Computed values

compound, case, method, remark, mean length of the stretching bonds [Å], Cartesian force constant between the bond's two atoms (along the bond) [eV/Å²]
Si(110) covered with hydrogen except at the reacting site, "band of the Si-H stretch of SiH bonded to three Si (2 modes per cell) at the reacting site after the step SiH2Cl* → SiH* + HCl(g) (at two bonded surface atoms (Si-SiH2Cl and Si-H)), 1.3 nm² cell", r²SCAN+rVV10, the product may have lower forms, 1.493, 15.9